## NdNi2Sn2 (P4/nmm)
RPBE results
remark: +1.03 eV and +0.94 eV on other faces
E$_{ads}$(H) − E$_{ads}$(CO) (RPBE): 1.14 eV

## La$_{3}$Pd$_{4}$P$_{4}$ (Immm)
RPBE results
E$_{ads}$(H) − E$_{ads}$(CO) (RPBE): 0.48 eV

## Sr$_{2}$Pt$_{4}$SbAs$_{2}$ (I$\bar{4}$m2)
RPBE results
E$_{ads}$(H) − E$_{ads}$(CO) (RPBE): 0.96 eV